{"formula": "bare W(110) slab", "case": "methoxo(methyl)bis(methylcyclopentadienyl)hafnium adsorbed on a full inhibitor layer of trimethoxy(propyl)silane (bound by Si(nPr)(OMe)3 → SiC5H13O2* + CH2O* + ½ H2; 2.0 per nm²), 1.48 nm² cell", "xc": "r²SCAN+rVV10", "shortest carbon–hydrogen distance, from the molecule to an inhibitor [Å]": 2.64, "z(Hf, precursor) − z(top heavy atom, undisturbed layer) [Å]": 0.9, "Q_Bader(adsorbate) [e]": 0.02}
{"formula": "bare Ru(0001) slab", "case": "bis(ethylcyclopentadienyl)ruthenium adsorbed on a full inhibitor layer of 1,2,4-triazole (bound by triazole → C2H3N3*; 3.8 per nm²), 1.57 nm² cell", "xc": "r²SCAN+rVV10", "shortest carbon–hydrogen distance, from the molecule to an inhibitor [Å]": 2.32, "z(Ru, precursor) − z(top heavy atom, undisturbed layer) [Å]": 3.4, "Q_Bader(adsorbate) [e]": -0.01}
{"formula": "bare Mo(110)", "case": "Mo(CO)6 adsorbed on a full inhibitor layer of ethanol (bound by EtOH → C2H5O* + ½ H2; 5.9 per nm²), 1.54 nm² cell", "xc": "r²SCAN+rVV10", "shortest carbon–hydrogen distance, from the molecule to an inhibitor [Å]": 2.65, "z(Mo, precursor) − z(top heavy atom, undisturbed layer) [Å]": 3.6, "Q_Bader(adsorbate) [e]": -0.14}
{"formula": "amorphous SiO2 with 4.1×10¹⁴ OH/cm²", "case": "tetrakis(dimethylamido)hafnium adsorbed on a full inhibitor layer of trimethoxy(phenyl)silane (bound by SiPh(OMe)3 + H* → SiC8H11O2* + CH4O; 2.1 per nm²), 1.45 nm² cell", "xc": "r²SCAN+rVV10", "remark": "one patch of a glass that a learned potential made; the slab has a lower form", "shortest carbon–hydrogen distance, from the molecule to an inhibitor [Å]": 2.75, "z(Hf, precursor) − z(top heavy atom, undisturbed layer) [Å]": 1.3, "Q_Bader(adsorbate) [e]": 0.01}
{"formula": "pristine (100) surface of TiN", "case": "tricarbonyl(trimethylenemethane)ruthenium adsorbed on a full inhibitor layer of aniline (bound by aniline → C6H6N* + ½ H2; 4.5 per nm²), 1.78 nm² cell", "xc": "r²SCAN+rVV10", "remark": "its electronic state is in doubt", "shortest carbon–hydrogen distance, from the molecule to an inhibitor [Å]": 2.74, "z(Ru, precursor) − z(top heavy atom, undisturbed layer) [Å]": 3.7, "Q_Bader(adsorbate) [e]": -0.01}